Simulation summary

* GaP(100) (F-43m)/CaGeN2(001) (I-42d) stack: r2SCAN+rVV10 work of separation 3.15 J/m², shortest distance across 1.99 Å, interface dipole 2.54 eV
* MoS2(0001) (P6_3/mmc)/PbF2(111) (Fm-3m) stack: r2SCAN+rVV10 work of separation 0.30 J/m², shortest distance across 3.01 Å, interface dipole -0.08 eV
* rhombohedral trifluoride-structured AlF3(10−10)/Os(0001) interface: r2SCAN+rVV10 (remark: this method failed a lab check: a work of adhesion's change between two substrates) work of separation 0.25 J/m², work of adhesion (at most twice the metal's surface energy) 0.25 J/m², contact angle 159 degrees
* TiAl(110) (P4/mmm)/TlBiTe2(10-14) (R-3m) stack: r2SCAN+rVV10 (remark: this method failed a lab check: work of separation) work of separation 1.67 J/m²
* GdSb(100) (Fm-3m)/NaYS2(10-14) (R-3m) stack: r2SCAN+rVV10 (remark: this method failed a lab check: work of separation) work of separation 0.49 J/m²
* RbCaF3(110) (Pm-3m)/BP(110) (F-43m) stack: r2SCAN+rVV10 work of separation 0.97 J/m², shortest distance across 1.48 Å, interface dipole -2.48 eV
* I41/amd YSi2(001) on P-4m2 Ga2AsP(001) [zincblende (100)]: r2SCAN+rVV10 (remark: this method failed a lab check: work of separation) work of separation 1.64 J/m²
* MgAg(100) (Pm-3m)/AgIn5Se8(001) (P-42m) stack: r2SCAN+rVV10 (remark: this method failed a lab check: work of separation) work of separation 1.38 J/m²
* pseudobrookite-structured Ta3N5(110)/Ag(001) interface: r2SCAN+rVV10 (remark: this method failed its lab check) work of separation 1.07 J/m², work of adhesion (at most twice the metal's surface energy) 1.07 J/m², contact angle 100 degrees
* MgO(100) (Fm-3m)/MgGeP2(101) (I-42d) stack: r2SCAN+rVV10 work of separation 0.70 J/m², shortest distance across 2.01 Å, interface dipole -1.36 eV
* Ia-3 Gd2O3(110) on Fd-3m Si(110): r2SCAN+rVV10 work of separation 2.07 J/m², shortest distance across 1.70 Å, interface dipole -3.39 eV
* Fd-3m CoCr2O4(100) on R-3m CuRhO2(01-12): r2SCAN+rVV10 work of separation 1.68 J/m², shortest distance across 1.96 Å, interface dipole 0.69 eV